{"compound": "a 4-atom Mg cluster on bare monoclinic HfO2(-111)", "system": "unreacted with the surface", "method": "r2SCAN+rVV10", "remark": "this method missed its lab check; the flat form isn't level", "heaped or upright minus flat-lying energy difference [eV]": 0.28}
{"compound": "initially bare Ru(0001), then modified (added O: 7.9 per nm²)", "system": "recoil ejection of O from the surface, kick along the outward normal to the O atom, which has 3 O-Ru bonds to the surface and is outermost, 0.76 nm² cell at 0 K, one trajectory after a recoil of 5.819 eV", "method": "r2SCAN molecular dynamics", "potential energy gained by the system at time 6.74 fs [eV]": 1.59, "potential energy gained by the system at time 15.64 fs [eV]": 3.87, "potential energy gained by the system at time 29.13 fs [eV]": 4.73, "potential energy gained by the system at time 43.7 fs [eV]": 5.03, "potential energy gained by the system at time 67.7 fs [eV]": 5.36}